α-aluminum oxide, Cu-C pair (Cu_{i}–C_{O}), charge +1, spin 1, about C1 symmetry, nucleus: Al with 5 O at 1.83 to 2.03 Å and 1 C at 2.11 Å, 2.11 Å from the atom with the most spin / DFT-HSE06 (remark: the isotropic part lacks core polarization) / smallest-magnitude principal value of the ²⁷Al hyperfine tensor: 36.9 MHz / aluminum-27 A-tensor principal value ranked second by magnitude: 37.3 MHz / largest-magnitude principal component of A(²⁷Al): 54.0 MHz
wurtzite AlN (space group P63mc), Ca on Al's site next to Ca on Al's site, charge -1, spin 1/2, about Cs symmetry, nucleus: Al with 4 N at 1.87 to 1.90 Å, 4.5 Å from the atom with the most spin, mean of 2 alike / DFT-HSE06 (remark: the isotropic part lacks core polarization) / smallest-magnitude principal value of the ²⁷Al hyperfine tensor: 1.70 MHz / aluminum-27 A-tensor principal value ranked second by magnitude: 1.75 MHz / largest-magnitude principal component of A(²⁷Al): 5.59 MHz